Computed values

Q: What does r2SCAN shifted to the HSE06 gap give for HoPaSi₂O₈ (#119)?
A: The refractive index at 589 nm (across c) is 1.89 and the refractive index at 589 nm (along c) is 1.96.

Task: estimate the r2SCAN result for Sr2Pt2Cu (Immm).
Answer: formation energy -0.72 eV/atom

Q: What does r2SCAN+rVV10 give for ordered AuBr₀.₂₅Cl₀.₇₅ (#35)?
A: The electrons per atom (filled shells, Au 5d) is 9.6, the band centre from the valence band top (filled shells, Au 5d) is -3.30 eV, the electrons per atom (filled shells, Br 4p) is 5.3, the band centre from the valence band top (filled shells, Br 4p) is -3.57 eV, the electrons per atom (filled shells, Cl 3p) is 5.4 and the band centre from the valence band top (filled shells, Cl 3p) is -4.22 eV.

Task: estimate the r2SCAN result for ordered Mg₂IrSn₀.₅Si₀.₅ (#187).
Answer: electrons per atom (filled shells, Ir 5d) 8.5, band centre from the Fermi level (filled shells, Ir 5d) -2.72 eV, electrons per atom (filled shells, Sn 5s) 1.5, band centre from the Fermi level (filled shells, Sn 5s) -8.26 eV, electrons per atom (filled shells, Sn 5p) 3.4 and band centre from the Fermi level (filled shells, Sn 5p) -3.50 eV

Q: What does r2SCAN+U shifted to the HSE06 gap give for CsMoP₂O₇ (#14)?
A: The refractive index at long wavelengths is 1.72, the electronic permittivity is 2.97, the refractive index at 589 nm is 1.75, the birefringence at long wavelengths is 0.021, the birefringence at 589 nm is 0.024 and the Abbe number is 43.

Q: What does r2SCAN give for BaPd₂Au₃ (#191)?
A: The interband ε2 (0.5 eV) is 6.4, the interband ε2 (0.75 eV) is 7.4, the interband ε2 (1 eV) is 20, the interband ε2 (1.25 eV) is 19, the interband ε2 (1.5 eV) is 23 and the interband ε2 (2 eV) is 13.

Task: estimate the r2SCAN+rVV10 result for SrAgSb (P-62m).
Answer: reflectance (450 nm) 49 %, reflectance (550 nm) 48 %, reflectance (633 nm) 41 % and reflectance (650 nm) 41 %

Q: What does r2SCAN give for LaNiAg₂ (#63)?
A: The volume is 20.0 Å³/atom.